Formula, System, Theory, Remark, Result
reaction Ir(MeCp)(cod)* → Ir(cyclo[CCH2CH2CHCHCH2CH2CH])(MeCp)* + H* on Ir(211) precovered with 7.7 NH per nm², "1.82 nm² cell, cod: 1,5-cyclooctadiene", optB88-vdW//rev-vdW-DF2, the same calculation in rev-vdW-DF2 missed its lab check on clean surfaces' barriers; any barrier to entering the layer is left out; DFT didn't follow the whole path, energy of the transition state relative to the gas-phase reactant 0.10 eV
transition state of the second step of aqueous silicon–nitrogen bond cleavage by H3PO4 in the silicon nitride model compound Si(NH2)2(OH)–NHSiH3, "1 further explicit water, etchant at 1 mol/L, associative path; at this point: 2 H transfers", B3LYP-D4/C-PCM, -, Si-N distance (bond to the leaving group) 1.724 Å; magnitude of the imaginary frequency 564 cm-1
α-cristobalite SiO2(101) with a single-silanol density of 4.9 nm⁻², "band of the Hf-Cl stretch of Cl bonded to Hf (one mode per cell) at the reacting site before the step O-HfCl2(OH)* + H2O → O-HfCl(OH)2* + HCl (earlier: HfCl4 binds at O-H and loses Cl as HCl, then H2O replaces the grafted group's Cl with OH, releasing HCl), lateral cell size 1.6 nm²", PBEsol, -, mean length of the stretching bonds 2.333 Å
amorphous ternary oxide containing indium and gallium in a mole ratio of 2 to 1, "In atom (bonded to 6 O; to 5 O without the defect; 3.71 Å from the defect) at an O vacancy holding two H (charge 0; as two H on metals; the missing O was bonded to 2 In and 1 Ga; nearest metals Ga at 1.9 Å, In at 2.0 Å, In at 2.1 Å, In at 3.4 Å and In at 3.8 Å)", r²SCAN, "such values missed their lab check, which had only other elements; a learned potential made the glass; the structure isn't a minimum in HSE06; includes a lasting rearrangement of the glass", quadrupole coupling C_Q of ¹¹⁵In 373 MHz; field-gradient asymmetry η 0.21